First-principles data

Al substitutional for W at the C11b WSi2 (211) twin boundary, one solute atom per 0.85 nm² / RPBE (remark: not checked against measurements) / segregation energy from a substitutional site in bulk WSi2 (negative if bound) (most stable site): -1.25 eV